Formula; Space group; Functional; Result
Li₂KSb; Fm3̄m; DFT (r2SCAN); "hole mass in the heaviest direction 0.438 mₑ; holes' distance to the next band at their edge 0.00 eV; greatest mass of either carrier in any direction 0.48 mₑ"
Rb₂Cl₄O₄; I4̄2m; hybrid DFT (HSE06); formation energy -0.76 eV per atom
Th₄Ge₃; I4̄3d; PBEsol, Reuss's bound at 300 K; Reuss bulk modulus at 300 K by PBEsol 85.7 GPa
MgZn2-type BaNa₂; -; PBEsol, Reuss's bound at 300 K; Reuss bulk modulus at 300 K by PBEsol 8.1 GPa